Simulation summary

With r²SCAN, we obtain for Rh2O3 (space group Pbcn) a net spin moment of 0.00 μ_B/atom.
Calculations on Th₂UTe₆ (space group Immm) with GGA-PBE yield a net spin moment of 0.00 μ_B/atom.
With r²SCAN, we obtain for Lu₂YH₄ (space group R3̄m) a net spin moment of 0.00 μ_B/atom.
Calculations on ZnV₂O₆ (space group P1̄) with r²SCAN yield a net spin moment of 0.00 μ_B/atom.